First-principles data

compound, space group, case, theory, result
low-pressure Mg3BN3, -, "Nb incorporated on the Mg sublattice (3-fold site), substitution level 1/24", PBEsol+DMFT, largest lasting moment of a d shell in the paramagnet 1.665 μB; largest instantaneous moment of a d shell 2.081 μB
MoLa2O6, "I41/acd, tetragonal", "Cu incorporated on the Mo sublattice, substitution level 1/4", PBEsol+DMFT, largest lasting moment of a d shell in the paramagnet 0.015 μB; largest instantaneous moment of a d shell 0.684 μB
Cu4Ni3Co, "Fmm2, orthorhombic", -, PBEsol+DMFT, largest lasting moment of a d shell in the paramagnet 1.362 μB; largest instantaneous moment of a d shell 1.729 μB; mass enhancement of the quasiparticles 3.534
NbTaHf2O8, "Cmm2, orthorhombic", -, PBEsol+DMFT, largest lasting moment of a d shell in the paramagnet 1.613 μB; largest instantaneous moment of a d shell 1.979 μB